DFT results

r2SCAN meta-GGA run on WMg2AgO6 in P21/c, monoclinic finished: single-crystal elastic constant C44 = 70.6 GPa, single-crystal elastic constant C55 = 68.9 GPa, single-crystal elastic constant C66 = 68.3 GPa, single-crystal elastic constant C15 = -10.5 GPa, single-crystal elastic constant C25 = -12.0 GPa, single-crystal elastic constant C35 = 3.5 GPa
r2SCAN meta-GGA run on Ti5CuSb3 in P63/mcm finished: single-crystal elastic constant C11 = 240 GPa, single-crystal elastic constant C12 = 88.7 GPa, single-crystal elastic constant C13 = 60.0 GPa, single-crystal elastic constant C33 = 261 GPa, single-crystal elastic constant C44 = 66.1 GPa
r2SCAN meta-GGA run on SrBaSiO4 in P21/m, monoclinic finished: single-crystal elastic constant C44 = 27.7 GPa, single-crystal elastic constant C55 = 38.4 GPa, single-crystal elastic constant C66 = 10.0 GPa, single-crystal elastic constant C15 = -32.5 GPa, single-crystal elastic constant C25 = -4.9 GPa, single-crystal elastic constant C35 = -5.2 GPa
r2SCAN meta-GGA run on Mg4YCa in F-43m, cubic finished: single-crystal elastic constant C11 = 61.1 GPa, single-crystal elastic constant C12 = 26.6 GPa, single-crystal elastic constant C44 = 31.3 GPa
r2SCAN meta-GGA run on Ca2PtGe in P21/m finished: single-crystal elastic constant C46 = -0.7 GPa
r2SCAN meta-GGA run on Sr3MgGe2O8 in C2/c finished: single-crystal elastic constant C44 = 50.0 GPa, single-crystal elastic constant C55 = 44.6 GPa, single-crystal elastic constant C66 = 61.9 GPa, single-crystal elastic constant C15 = 3.3 GPa, single-crystal elastic constant C25 = 11.2 GPa, single-crystal elastic constant C35 = 3.6 GPa
r²SCAN+U run on BaNiCo3O8 in R-3m finished: single-crystal elastic constant C11 = 201 GPa, single-crystal elastic constant C12 = 38.6 GPa, single-crystal elastic constant C13 = 16.8 GPa, single-crystal elastic constant C33 = 136 GPa, single-crystal elastic constant C44 = 17.4 GPa, single-crystal elastic constant C14 = -5.2 GPa
r2SCAN meta-GGA run on silver(II,III) oxide (Ag3O4) in P21/c, monoclinic finished: single-crystal elastic constant C46 = -0.3 GPa